DFT results

MACE-MPA-0 (machine-learned potential) run on monoclinic RuFeTe4 (P2/m), +1% uniaxial strain parallel to [010] (remark: without LO-TO splitting) finished: highest-frequency Γ mode without LO–TO splitting = 239 cm^-1